DFT results

Task: estimate the DFT-r2SCAN result for a Ga atom (bonded to 4 O; 2.54 Å from the defect) at interstitial H (charge -1; as a hydroxyl; nearest metals Ga at 2.5 Å, Zn at 2.6 Å, Zn at 2.7 Å, In at 2.7 Å and Zn at 2.8 Å) in a-InGaZnO4 (cooling rate 270 K/ps) (remark: not checked against measurements; a learned potential made the glass; it may ionize in a larger cell; metals trap two of the electrons, and in HSE06 such forms are almost never as stable as charge +1; includes a lasting rearrangement of the glass; without the cell's charged background, about 0.2 eV higher per unit of positive charge; with the core hole its sign may differ).
Answer: Ga 1s XPS binding energy shift (initial-state approximation) referenced to the mean of all Ga sites in the defect-free film -0.16 eV and initial-state ΔBE(Ga 1s) vs. the same atom without the defect 0.34 eV